First-principles data

Task: estimate the r²SCAN+rVV10 result for NaTlAu2Te2 in P-3m1.
Answer: interband ε2 (0.5 eV) 11, interband ε2 (0.75 eV) 10, interband ε2 (1 eV) 8.7, interband ε2 (1.25 eV) 7.2, interband ε2 (1.5 eV) 6.3 and interband ε2 (2 eV) 5.5

Q: What does r²SCAN+rVV10 give for trigonal lanthanum iridium bromide LaIrBr in P-3m1?
A: The volume is 28.8 Å³/atom.

Q: What does r²SCAN+rVV10 give for monoclinic K3PaGe2Te6 in C2/m?
A: The computed least direct gap is 1.20 eV and the computed band gap with spin-orbit coupling is 1.00 eV.

Q: What does r²SCAN+rVV10 give for monoclinic cesium silver zinc chloride CsAgZnCl4 in P21/m?
A: The formation energy is -1.51 eV/atom.

Q: What does r2SCAN give for tetragonal SrLa2MgIr intermetallic in P4/mmm?
A: The states at the Fermi level per eV per atom of its element (Sr 4d) is 0.54, the states at the Fermi level per eV per atom of its element (La 5d) is 0.61, the states at the Fermi level per eV per atom of its element (La 4f) is 0.058 and the states at the Fermi level per eV per atom of its element (Ir 5d) is 0.16.

Task: estimate the r2SCAN result for tetragonal Rh4Pt5 intermetallic in I4/mmm.
Answer: elastic constant (C11) 398 GPa, elastic constant (C12) 144 GPa, elastic constant (C13) 194 GPa, elastic constant (C33) 338 GPa, elastic constant (C44) 127 GPa and elastic constant (C66) 72.9 GPa

Task: estimate the HSE06 result for monoclinic H2TeCl6 in C2/c.
Answer: computed band gap 3.80 eV

Task: estimate the r2SCAN result for tetragonal Ca2NiCu3Ga4 intermetallic in P-4m2.
Answer: colour CIELAB (L*) 86, colour CIELAB (a*) 1, colour CIELAB (b*) 3 and colour CIELAB (C*) 3

Q: What does r²SCAN+rVV10 shifted to the HSE06 gap give for monoclinic MgB12H12 in Cc?
A: The refractive index at 589 nm (nearly perpendicular to the ab plane) is 1.89, the refractive index at 589 nm (at 3° from a) is 1.93 and the refractive index at 589 nm (along b) is 1.94.

Task: estimate the r2SCAN result for tetragonal WMnRh6 intermetallic in P4/mmm.
Answer: absorption of a small sphere in water (400 to 700 nm) 6.8 μm²/μm³ and absorption of a small sphere in water (700 to 1350 nm) 2.8 μm²/μm³

Task: estimate the r2SCAN result for trigonal Mg3RhPt2 intermetallic in P-3m1.
Answer: width of hyperbolic range 0.00 eV and mean interband ε2 from 800 to 2500 nm 35

Task: estimate the r2SCAN result for orthorhombic europium hafnium sulfide EuHfS3 in Pnma.
Answer: electron mass (along b) 0.49 m_e, electron mass (along a) 0.66 m_e and electron mass (along c) 0.79 m_e